First-principles data

- Cd2SeTe (P2): Stillinger-Weber (force field) volume per atom 29.1 Å³/atom
- TaTiCa2O6 (I4/m): PBE volume per atom 12.1 Å³/atom
- Zr3HfO8 (P-42m), (001) biaxial strain, ε = +2%: PET-OMat-S (machine-learned potential) volume per atom 11.8 Å³/atom
- MgScGe2 (Amm2), -0.8% biaxial strain in the (001) plane: PET-OMAD-S (machine-learned potential) volume per atom 18.6 Å³/atom